harmonic transition-state theory on optB88-vdW//rev-vdW-DF2 run on the reaction NH3* → NH2* + H* on Ir(111) precovered with 1.9 hfac per nm², 1.61 nm² cell, hfac: hexafluoroacetylacetonate (remark: the same calculation in rev-vdW-DF2 missed its lab check on clean surfaces' barriers) finished: 200 °C forward rate constant, log10(k/s⁻¹) = -1.7, 300 °C forward rate constant, log10(k/s⁻¹) = 0.9, 400 °C forward rate constant, log10(k/s⁻¹) = 2.7
PBEsol on HSE06 geometries run on Si, complex formed by Zn on a lattice site and Bi on a lattice site, charge 0, spin 1/2, about Cs symmetry, nucleus: Si with 3 Si at 2.33 to 2.34 Å and 1 Zn at 2.44 Å, with the most spin (remark: probably depends on the cell's size) finished: net spin within the atom's Voronoi cell = 0.142 electrons
r2SCAN meta-GGA run on amorphous 2:1:1 indium-gallium-zinc oxide, O atom (bonded to 3 In and 1 Ga; 3.00 Å from the defect) at an O vacancy holding one H (charge -1; as H on metal; the missing O was bonded to 1 In, 2 Ga and 1 Zn; nearest metals Ga at 1.6 Å, Ga at 1.6 Å, Zn at 2.1 Å, In at 2.1 Å and In at 3.7 Å) (remark: not checked against measurements; a learned potential made the glass; it may ionize in a larger cell; metals trap two of the electrons, and in HSE06 such forms are almost never as stable as charge +1; without the cell's charged background, about 0.2 eV higher per unit of positive charge; with the core hole its sign may differ) finished: initial-state ΔBE(O 1s) vs. the O mean in the defect-free film = 0.04 eV, O 1s BE shift (initial state only, same atom, defective minus pristine) = -0.09 eV
HSE06 hybrid DFT run on h-BN (space group P63/mmc), complex formed by a N-on-B antisite defect and a Mg substitutional on B, at the measured lattice, charge +2, spin 1/2, about C1 symmetry, nucleus: B with 3 N at 1.43 to 1.44 Å, 1.43 Å from the atom with the most spin (remark: in a test radical the isotropic part was over 25% off the all-electron value) finished: smallest-magnitude ¹¹B A-tensor principal component = -11.6 MHz, middle ¹¹B hyperfine tensor eigenvalue (ordered by magnitude) = -21.8 MHz, ¹¹B hyperfine tensor eigenvalue of largest magnitude = -25.2 MHz, part of the ¹¹B hyperfine constant a_iso due to core-electron spin polarization = 1.34 MHz
HSE06 on r²SCAN+rVV10 geometries run on orthorhombic antipolar polymorph of HfO2 with Pbca symmetry, +3% biaxial strain relative to the polar phase's (101) plane, lowest-energy orientation for this phase (remark: not checked against measurements) finished: calculated band gap = 5.87 eV
LAK on r²SCAN geometries run on amorphous 1:3:2 indium-gallium-zinc oxide, Ga atom (bonded to 4 O; 2.08 Å from the defect) at an O vacancy (charge +2; the missing O was bonded to 3 Ga; nearest metals Ga at 1.9 Å, Ga at 2.1 Å, Ga at 2.4 Å, Ga at 3.3 Å and Ga at 3.3 Å) (remark: such values missed their lab check; a learned potential made the glass; includes a lasting rearrangement of the glass) finished: NQCC C_Q for Ga-71 = 29.4 MHz
r²SCAN+rVV10 on rev-vdW-DF2 geometries run on bare w-ZnO(10-10), ordered monolayer of the carboxylic acid C3H6O2 (R-COOH → RCOO* + H*, R = ethyl, H* on a surface anion), packing density 2.98 molecules/nm², 1 per supercell (remark: not checked against measurements) finished: energy of reaction per attached molecule starting from the unfunctionalised substrate and the gas (negative if downhill) = -2.66 eV
r²SCAN+rVV10 run on bare anatase TiO2(101), O atom (bonded to H and C, and to Ti of the surface; donating an H bond to O) of intact adsorbed iPrOH, coverage 0.86 per nm² finished: bond length d(O-H) = 0.97 Å, bond length d(O-C) = 1.46 Å, O–Ti bond length to the surface = 2.20 Å, donated H-bond length (H···O) = 2.30 Å, vertical position with respect to the top non-H surface atom prior to adsorption = 1.2 Å
rev-vdW-DF2 run on bare hexagonal La2O3(0001), ordered monolayer of the sulfonic acid C12H26O3S (R-SO3H → RSO3* + H*, R = dodecyl, H* on a surface anion), 2.99 molecules per nm², 2 per cell (remark: includes a rearrangement of the surface) finished: number of tail bonds in the gauche conformation = 0 per cell, mean molecule–substrate bond count = 5 per molecule, mean bonding distance between oxygen in the molecule and lanthanum in the surface = 2.91 Å
rev-vdW-DF2 run on 4H-SiC(0001) surface with each topmost Si atom terminated by one OH group, band of the O-H stretch of hydrogen-bonded OH bonded to Si (7 modes per cell) at the reacting site before the step O-H* + Hf(NMe2)4 → O-Hf(NMe2)3* + HNMe2, 1.0 nm² surface cell (remark: not checked against measurements; an idealized termination) finished: integrated IR absorption intensity per cell, polarised along the surface normal = 68 km/mol
r2SCAN meta-GGA run on amorphous Ga-Zn mixed oxide with a molar Ga-to-Zn ratio of 1:1, O atom (bonded to 2 Ga and 1 Zn; 2.45 Å from the defect) at an O vacancy holding two H (charge +2; as one H on metal and a hydroxyl; the missing O was bonded to 2 Ga and 1 Zn; nearest metals Ga at 1.7 Å, Ga at 1.9 Å, Zn at 2.3 Å, Zn at 2.7 Å and Ga at 3.4 Å) (remark: such values missed their lab check; a learned potential made the glass) finished: NQCC C_Q for ¹⁷O = 4.78 MHz, asymmetry η_Q of the quadrupole coupling tensor = 0.35
HSE06 on r²SCAN geometries run on amorphous Ga-Zn oxide (Ga:Zn = 5:1), Ga atom (neighbours O at 1.83, 1.84, 1.84 and 1.92 Å; nearest metal Ga at 2.81 Å; 3.63 Å from the defect) at interstitial H (charge +1; as a hydroxyl; nearest metals Ga at 2.3 Å, Ga at 2.4 Å, Ga at 2.7 Å, Ga at 2.9 Å and Ga at 3.0 Å) (remark: such values missed their lab check; a learned potential made the glass) finished: NQCC C_Q for Ga-71 = 21.9 MHz, asymmetry η_Q of the quadrupole coupling tensor = 0.11
r2SCAN meta-GGA run on TiAl (space group P4/mmm), (101) surface, L10 structure, 15.6 Å slab, relaxed in the 1×1 cell, cut between atomic planes 1.42 Å apart, with Ti and Al outermost on both sides, for the outermost Al atom (remark: r2SCAN probably overstates the clean faces' magnetism) finished: vertical shift from the bulk lattice site (positive towards the vacuum) = -0.01 Å, lateral atomic relaxation from the bulk-truncated position = 0.01 Å, Bader effective charge Q = -0.67 e, shortest Al-Al interatomic distance = 2.758 Å, on-site magnetic moment m = 0.00 Bohr magnetons
transition-state theory on r²SCAN+rVV10 run on hydrogenated amorphous carbon (a-C:H) with 36% H (modelled as C96H54), reaction C-C + HBr → C-Br + H-C of one molecule with one C-C bond, at one 1.57 Å bond picked as typical, with the attacked C bonded to 1 H and 3 C, and the leaving C to 4 C at angles of 98°, 104° and 121° to the bond (remark: not checked against measurements; the glass is a bond-switching model; the highest of 2 saddles; rough, as the saddle's unstable mode wasn't resolved; the product is barely a minimum; no tunnelling or back reaction) finished: base-10 logarithm of the ZPE-inclusive rate prefactor in s⁻¹ at 25 °C = 10.5, log10(k/s⁻¹) at 400 °C, with the molecule already next to the bond = -9.0, log10 of the reaction rate per bond in s⁻¹ at 400 °C, in equilibrium with the gas at 1 bar = -27.7, base-10 logarithm of the ZPE-inclusive rate prefactor in s⁻¹ at 400 °C = 11.5, log10(k/s⁻¹) at 900 °C, with the molecule already next to the bond = 0.0, log10 of the reaction rate per bond in s⁻¹ at 900 °C, in equilibrium with the gas at 1 bar = -14.0
PBEsol on r²SCAN geometries run on TaN (space group P-62m), Al substitutional on Ta, lowest-energy inequivalent site, rich limits bounded by the elemental phases or spontaneous vacancy formation, competing compounds not considered (remark: not checked against measurements; may not be converged with the cell's size) finished: dissolution energy of Al from bulk Al (Ta-rich) = 1.36 eV, dissolution energy of Al from bulk Al (N-rich) = -1.33 eV
DD-RSH-CAM run on beta-MoSi2 (space group P6222), I substitutional on Si (remark: an unsure finite-size correction; a charge may not be stable; this method missed its lab check on levels) finished: zero-phonon line (ZPL) for electron capture at q = +3 = 0.19 eV, relaxation energy for electron capture in charge state +3 = 0.08 eV
HSE06 ΔSCF run on amorphous SiO2 on amorphous InGaZnO4 (model 2), O atom (bonded to 1 H at 0.96 Å, 1 Ga at 2.05 Å and 1 In at 2.07 Å; bonded to the added H; 0.9 Å into the amorphous InGaZnO4 from the interface) at interstitial H (charge +1; 0.6 Å into the amorphous InGaZnO4 from the interface) in a stack (remark: atoms' shifts narrowly missed their lab check; one small model of the interface; atoms move off their sites) finished: O 1s chemical shift relative to the same atom in the absence of the defect = 1.73 eV
harmonic transition-state theory on r²SCAN+rVV10//rev-vdW-DF2 run on dissociation of adsorbed CH3NCH2 into adsorbed CH3NCH and H on the Al/Ru-terminated RuAl(110) surface (remark: the same calculation in rev-vdW-DF2 missed its lab check on barriers; the slab's lower magnetic state isn't used) finished: common logarithm of the rate constant of the back reaction in s⁻¹ per site, at 300 °C and unit coverages = 6.4, log₁₀ of the surface reaction probability per collision from the gas phase at 300 °C = 0.0
r²SCAN with semicore states run on amorphous In-Zn mixed oxide with a molar In-to-Zn ratio of 1:3, Zn atom (bonded to 4 O at 1.95 to 2.18 Å), defect-free, melt-quenched sample 5 (remark: such values missed their lab check; a learned potential made the glass) finished: ⁶⁷Zn quadrupolar coupling constant C_Q = -26.1 MHz
r²SCAN+rVV10 run on Mo monomer on W(110) with a quarter of the first-layer atoms replaced by Sb (remark: the added element's arrangement is assumed) finished: Bader charge at the saddle point of the lowest-barrier hop = 0.11 e, abs(m_s) of the adatom from Hirshfeld partitioning, saddle point of the lowest-barrier hop = 0.51 Bohr magnetons
B3LYP-D4/C-PCM with no outer waters run on [Bi(C2H3O2)(OH)(H2O)4]+ in water, pentagonal pyramidal, singlet, ligand bound by 1 carboxyl O; ligand, in any protonation state: acetate finished: O-H bond distance (most positive H) = 0.972 Å, vibrational zero-point energy = 417.4 kJ mol⁻¹, CN_Bi = 6
rev-vdW-DF2//r²SCAN+rVV10 run on NiAl(110) with 4.3 Br per nm² on its terrace, etch step *NiBr + *Br → NiBr2(g) (the Ni is an adatom, and takes Br from the terrace), 0.92 nm² cell (remark: not checked against measurements; a structure isn't fully relaxed) finished: reaction energy with the products still adsorbed = 0.05 eV
DFT-LDA run on rock salt Al0.75Sc0.25N with Mg on 4.17% of the cation sites and Si on 4.17% of the cation sites, stress-free, one quasi-random Al32Sc12Si2Mg2N48 cell (remark: the same calculation in r2SCAN+rVV10 missed its lab check) finished: total energy relative to the wurtzite structure = 65.7 meV per formula unit
DD-PBE0 on HSE06 geometries run on HfZrO4 (space group Pc), complex formed by a La substitutional on Zr and a C substitutional on O, polar orthorhombic phase, Hf and Zr in alternate (001) planes, charge 0, spin 1/2, on the O site with 1 Hf and 2 Zr at a mean 2.11 Å, about C1 symmetry, nucleus: O with 2 Zr at 2.00 to 2.20 Å and 1 Hf at 2.10 Å, 2.85 Å from the atom with the most spin finished: isotropic ¹⁷O hyperfine constant A_iso = -9.33 MHz, axial component of the ¹⁷O hyperfine tensor, (A∥ − A_iso)/2 = -3.36 MHz, ¹⁷O C_Q = 0.96 MHz, net spin within the atom's Voronoi cell = 0.026 electrons